formula, space group, method, result
trigonal Hf2Rh3Cd (0001), "P-3m1, no. 164", DFT-r2SCAN, specific surface energy 1.52 J/m^2
tetragonal Ag2MgSnTe4, "I-4, no. 82", an optimally tuned hybrid (PBE-based), optimally tuned short-range exact-exchange fraction 32.3 %; ⟨r²⟩ − ⟨r⟩² of the Wannier function used for tuning 3.14 Å²